DFT results

At the r2SCAN+U+rVV10 level, monoclinic K2Cu(C2O4)2·4H2O [P21/c] shows a 3p-projected electron count per K site in the occupied bands of 6.0, a normalized first moment of the occupied K 3p projected density of states about the VBM of -10.87 eV, a 3d-projected electron count per Cu site in the occupied bands of 9.2, a normalized first moment of the occupied Cu 3d projected density of states about the VBM of -3.32 eV, a 1s-projected electron count per H site in the occupied bands of 0.4 and a normalized first moment of the occupied H 1s projected density of states about the VBM of -6.63 eV. At the r2SCAN level, tetragonal HfPt9Sn2 [P4/mmm] shows an average volume per atom of 16.2 Å³/atom.